Simulation summary

Formula, System, Method, Remark, Result
amorphous InGaZnO4, "O atom (bonded to 1 In, 1 Ga and 2 Zn; 3.18 Å from the defect) at an O vacancy (charge 0; the missing O was bonded to 1 Ga and 2 Zn; nearest metals Ga at 1.5 Å, Zn at 1.5 Å, Zn at 2.2 Å, Ga at 3.2 Å and Ga at 3.6 Å)", HSE06 on r2SCAN geometries, such values missed their lab check; a learned potential made the glass, electric quadrupole coupling constant C_Q of the O-17 nucleus 2.79 MHz
bond-switch-generated a-SiO2 of normal density, "one CO molecule, at one cell's lowest site, centred 2.78 Å from the nearest atom of the undisturbed glass, closest contact C to O 2.89 Å", PBE0-D3(BJ) on r2SCAN+rVV10 geometries, not checked against measurements; the glass is a bond-switching model, "E_sol (vs. free gas, < 0 if bound) -0.29 eV"